First-principles data

According to DD-PBE0 on HSE06 geometries, Cl_O–Sc_Zr in monoclinic zirconia (charge -1, spin 1/2, on the O site with 3 Zr at a mean 2.09 Å, about C1 symmetry, nucleus: Zr with 7 O at 2.03 to 2.30 Å, 4.0 Å from the atom with the most spin) has a ∫(ρ↑ − ρ↓) dV over the atom's Voronoi cell of 0.024 electrons.
At the r²SCAN on HSE06 geometries level, the point defect Se_O in monoclinic hafnium oxide (charge -1, spin 1/2, on the O site with 3 Hf at a mean 2.08 Å, about C1 symmetry, nucleus: Hf with 7 O at 2.05 to 2.27 Å, 5.53 Å from the atom with the most spin) shows a ∫(ρ↑ − ρ↓) dV over the atom's Voronoi cell of 0.007 electrons.
At the HSE06 level, Ge_Si–S_Si in silicon (charge +1, spin 1/2, about C3v symmetry, nucleus: Si with 4 Si at 2.35 to 2.36 Å, 7.97 Å from the atom with the most spin, mean of 3 alike) shows a ∫(ρ↑ − ρ↓) dV over the atom's Voronoi cell of 0.007 electrons, a PAW-sphere s spin population of the atom of 0.001 electrons and an integrated p spin density inside the atomic PAW sphere of 0.001 electrons.
According to PBEsol on HSE06 geometries, La on Zr's site next to Sc on Hf's site in HfZrO4 in Pc (polar orthorhombic phase, Hf and Zr in alternate (001) planes, charge -1, spin 1/2, about C1 symmetry, nucleus: Sc with 7 O at 2.03 to 2.40 Å, part of the defect, 2.09 Å from the atom with the most spin) (remark: this charge is never the stable one) has a ∫(ρ↑ − ρ↓) dV over the atom's Voronoi cell of -0.006 electrons.
At the HSE06 level, Mg_Ga–Mg_Ga in gallium phosphide (charge -1, spin 1/2, about C2v symmetry, nucleus: P with 4 Ga at 2.35 to 2.37 Å, 3.76 Å from the atom with the most spin, mean of 4 alike) (remark: probably depends on the cell's size) shows a ∫(ρ↑ − ρ↓) dV over the atom's Voronoi cell of 0.024 electrons, a PAW-sphere s spin population of the atom of 0.001 electrons and an integrated p spin density inside the atomic PAW sphere of 0.016 electrons.
At the PBEsol on HSE06 geometries level, B on C's site next to vanadium (V, which isn't a vacancy) on Si's site in 4H-SiC in P63mc (4H polytype, charge -1, spin 1/2, on the quasi-cubic site of C and the quasi-cubic site of Si, about Cs symmetry, nucleus: Si with 4 C at 1.86 to 1.90 Å, 3.0 Å from the atom with the most spin, mean of 2 alike) (remark: a mean over unlike nuclei or directions; sensitive to the k-mesh) shows a ∫(ρ↑ − ρ↓) dV over the atom's Voronoi cell of 0.010 electrons.